[optB86b-vdW on r²SCAN geometries] orthorhombic TiSi (No. 62), vacancy-mediated Ni diffusion, on the Ti site, paired with a V_Ti, axes b < c < a (remark: the same calculation in r2SCAN missed its lab check): activation energy of diffusion at a fixed vacancy concentration = 2.78 eV
[RPBE on r²SCAN geometries] hexagonal V2AlC (No. 194), vacancy-mediated Cr diffusion, substitutional on the Al site, paired with V_Al (remark: the same calculation in r2SCAN missed its lab check): activation energy of diffusion at a fixed vacancy concentration = 0.99 eV
[r²SCAN] IrSi (Pnma), Pt migration by the vacancy mechanism, on Si's site, paired with a vacancy of Si, axes b < a < c (remark: this method missed its lab check; an upper bound): activation energy of diffusion at a fixed vacancy concentration = 0.26 eV